First-principles data

compound  space group  system  theory  result
Ti₃MoIr₂  Cmmm  -0.5% biaxial strain in the (001) plane  DFT-r2SCAN  longest distance from Ti to its first shell of neighbours 2.701 Å; strain normal to the (001) plane 0.529 %
Ti₂MoAlN₂  Imm2  at 8 GPa  DFT-r2SCAN  longest distance from Ti to its first shell of neighbours 2.063 Å; change in volume -3.926 %
HfTi2SiO8  Cmm2  at 6 GPa  DFT-HSE06  longest distance from Ti to its first shell of neighbours 2.017 Å; change in volume -2.299 %
ZrTiTe4  C2/m  at 1 GPa  r²SCAN+D3(BJ)  longest distance from Ti to its first shell of neighbours 2.785 Å; change in volume -3.185 %
Ti₃MoSi₂  Fmm2  +1% uniaxial strain along [010]  DFT-r2SCAN  longest distance from Ti to its first shell of neighbours 3.286 Å; mean transverse strain -0.227 %
Zr2TiNb6  Fmmm  at 9 GPa  DFT-r2SCAN  longest distance from Ti to its first shell of neighbours 3.253 Å; change in volume -5.973 %
PbTi₂O₅  Pmmn  at 4.5 GPa  DFT-r2SCAN  longest distance from Ti to its first shell of neighbours 2.012 Å; change in volume -14.36 %
AlGa₃TiO₈  Cm  at 10 GPa  DFT-r2SCAN  longest distance from Ti to its first shell of neighbours 1.974 Å; change in volume -5.845 %